Simulation summary

AuSrAs (space group P-6m2, #187) by r2SCAN+rVV10 → shortest Au–As distance 2.58 angstrom, shortest Sr–As distance 3.31 angstrom, shortest Sr–Au distance 3.32 angstrom
MnBe2CsCl8 (space group P-1, #2) by r2SCAN+U+rVV10 → E_hull 52 meV per atom, D_calc 2.88 g/cm³
WNb4Si3 (space group I4/mcm, #140) by r²SCAN → bare plasma frequency ωpl 2.98 eV, root-mean-square Fermi velocity 2.89 ×10⁵ m/s, ρ0λ product 17.8 ×10⁻¹⁶ Ω m², lowest Drude plasma frequency 2.74 eV, max. plasma freq. 3.40 eV, ρλ product along the best axis 13.6 ×10⁻¹⁶ Ω m²
Ga4Rh2NiLa (space group R-3m, #166) by r²SCAN → interband ε2 at 0.5 eV 38, interband ε2 at 0.75 eV 53, interband ε2 at 1 eV 43, interband ε2 at 1.25 eV 23, interband ε2 at 1.5 eV 16, interband ε2 at 2 eV 14
Cu2Ni9Fe (space group P4/mmm, #123) by r²SCAN → average Bader charge of Fe 0.53 e, average Bader charge of Ni -0.07 e, average Bader charge of Cu 0.04 e
SnRbCsCl6 (space group P312, #149) by r2SCAN+rVV10 shifted to the HSE06 gap → refractive index in the long-wavelength limit 1.60, optical permittivity ε_opt 2.56, refractive index at 589 nm 1.62, static electronic birefringence 0.011, birefringence Δn at 589 nm 0.011, Abbe number 37
FeMgLa2C (space group P4/mmm, #123) by r²SCAN → real part of the dielectric constant at a wavelength of 633 nm -1.6, imaginary dielectric function ε2(633 nm) 17
Sn3TeSe6 (space group P21/m, #11) by r2SCAN+rVV10 → average Bader charge of Sn 1.07 e, average Bader charge of Te 0.87 e, average Bader charge of Se -0.68 e